DFT results

Formula  Symmetry  System  Theory  Result
ordered Hf0.25Zr0.75  P-6m2  no spin  r2SCAN  formation energy 0.07 eV/atom
rubidium palladium arsenide RbPd2As2  Cmcm  -  r2SCAN+rVV10  volume 24.3 Å³/atom
sodium lead oxide Na2PbO3  C2/m  -  r2SCAN  volume 13.0 Å³/atom
AlZn2SbSe2  Pmn21  -  r2SCAN+rVV10  formation energy -0.61 eV/atom
Ru-Ir-In-Sn compound RuIrInSn3  R3m  -  PBEsol  logarithmic mean energy of the phonons that couple 9.7 meV; London penetration depth without defects 46 nm; coherence length without defects 103 nm; spread of the superconducting gap over the Fermi surface 44 %; product of λ and the phonons' mean square energy 126 meV²
nickel cobalt oxide Ni3CoO4  R-3m  -  r2SCAN+U  magnetic moment 0.12 μB/atom
Pt-Cu-Be compound PtCuBe2  I4/mmm  -  r2SCAN  volume 10.6 Å³/atom
Ag2SeO4  P31m  -  r2SCAN  electron effective mass 0.41 m_e
Rh6LuSiAs3  P-6m2  -  r2SCAN, for the best-conducting or the mean polarisation  energy of the lowest plasmon for the best-conducting or the mean polarisation 23.36 eV
Sr2CdZnO4  P21/m  -  a calculation of effective masses (r2SCAN on HSE06's structure, without spin-orbit coupling)  mean hole mass 2.22 mₑ; density-of-states mass of the electrons 0.35 mₑ; electron mass in the lightest direction 0.33 mₑ; electron mass in the heaviest direction 0.41 mₑ; electrons' distance to the next band at their edge 1.78 eV; density-of-states mass of the holes 5.56 mₑ
Sb4As3O16P  P21/m  -  r2SCAN  density 4.63 g/cm³; energy above competing phases 19 meV/atom; cohesive energy 4.35 eV/atom
La2Ni2I  P-1  -  r2SCAN  energy above competing phases -67 meV/atom; states at Fermi level 0.61 per eV per atom
Ti2SiC  P63/mmc  wavelength: 532, thickness: 10  PBEsol, for the best-conducting or the mean polarisation  energy of the lowest plasmon for the best-conducting or the mean polarisation 17.47 eV
Li-Hg-Zn compound Li2Hg2Zn  P4/m  -  r2SCAN, for the best-conducting or the mean polarisation  energy of the lowest plasmon for the best-conducting or the mean polarisation 9.65 eV
potassium vanadium molybdenum sulfide K2VMo5S6  Pm  -  r2SCAN+rVV10  magnetic moment 0.00 μB/atom
Al2CuGe2As5  C2  -  r2SCAN+rVV10  volume 22.1 Å³/atom